Simulation summary

- strontium zirconium bismuth oxide SrZrBi₂O₈ in C2/m: BLYP volume 15.6 Å^3/atom
- intermetallic Hf₄RhIn in P4/mmm, biaxially strained by -2.4% in the (001) plane: HSE06 volume 20.7 Å^3/atom
- tantalum nickel phosphide TaNi₂P₂ in P3̄m1: PBEsol volume 13.2 Å^3/atom
- tantalum titanium aluminum boride TaTi₂AlB in P4/mmm: MS-B86bl volume 15.7 Å^3/atom
- indium aluminum phosphide In₂AlP₃ in P3̄m1, biaxially strained by -3% in the (0001) plane: vdW-DF3-opt2 volume 18.8 Å^3/atom
- Li₄OBr₂ in I4/mmm: PBEsol volume 14.7 Å^3/atom
- Cd₂Mg₄TeSe₅ in P1: PBEsol volume 27.8 Å^3/atom
- strontium molybdenum hydride Sr₂MoH₂ in Fmmm: HISS (remark: doubtful) volume 25.0 Å^3/atom
- TaZr2TiN4 in Pmm2: rev-vdW-DF2 volume 11.0 Å^3/atom
- LaSr2Ca3 in P4/mmm: PBEsol volume 42.8 Å^3/atom
- BaZnIn3 in I-4m2: HISS volume 27.8 Å^3/atom
- ordered Hf₀.₅Zr₀.₅SiO₄ in I4̄, biaxially strained by +1.2% in the (001) plane: PET-OMat-S (machine-learned potential) volume 10.1 Å^3/atom
- Al₂In₂N₃P in Cm, uniaxially strained by +1% along [001]: PBEsol volume 15.1 Å^3/atom
- As₄SiS₈ in F4̄3m, at a pressure of 2 GPa: PET-MAD-S 1.6 (machine-learned potential) volume 21.4 Å^3/atom
- PdAuIn2 in P4/mmm, at 10 GPa: r2SCAN+SOC volume 17.3 Å^3/atom
- ZnMgGeS₄ in I4̄, uniaxially strained by -1.2% along [110]: PET-OMat-S+D3(BJ) (machine-learned potential) volume 21.0 Å^3/atom
- intermetallic Mg₂ScZn in F4̄3m: r2SCAN volume 19.6 Å^3/atom
- Au2CuAg2Sn in R3m: HSE06 (remark: doubtful: this method may have relaxed the cell to another structure than the given one) volume 19.0 Å^3/atom
- Sb2Ti4O11 in C2/m: HSE06 volume 12.0 Å^3/atom
- ScCd3AlO6 in R3m, at 4 GPa: HSE06 volume 13.0 Å^3/atom
- ordered Mg₀.₇₅Zn₀.₂₅Te in Pmm2: HSE06 volume 32.5 Å^3/atom
- intermetallic VW₃ in Fm3̄m: r2SCAN volume 15.2 Å^3/atom
- barium osmium bismuth oxide Ba₂OsBiO₆ in R3̄, uniaxially strained by -0.75% along [11̄00]: r2SCAN+D3(BJ) (remark: not the ground state; doubtful: the cells may differ in a second way, such as a distortion that only some of them made, so their differences needn't come from the stated change) volume 15.3 Å^3/atom
- lithium vanadium telluride LiVTe₂ in P6₃/mmc, biaxially strained by +1% in the (0001) plane: BEEF-vdW volume 22.2 Å^3/atom
- ordered Hf₀.₇₅Zr₀.₂₅Se₂ in P3̄m1, at a pressure of 4 GPa: rVV10 volume 23.7 Å^3/atom
- V4GaSnC2 in P-6m2: r2SCAN volume 12.5 Å^3/atom
- intermetallic LaRu in P6₃/mmc: HSE06 volume 25.3 Å^3/atom
- CsHS in P21/m, +0.5% biaxial strain in the (010) plane: r2SCAN volume 31.3 Å^3/atom
- intermetallic Ni₅ZnAl₂ in Cmmm: r2SCAN volume 11.3 Å^3/atom
- Sc₂AsO₂ in I4/mmm: PBEsol volume 14.8 Å^3/atom
- ordered NaIn₀.₅Ga₀.₅Se₂ in I4̄2m: TPSSh volume 29.1 Å^3/atom
- ordered Sn₀.₅Ge₀.₁Si₀.₄ in Imm2: HSE06 volume 27.3 Å^3/atom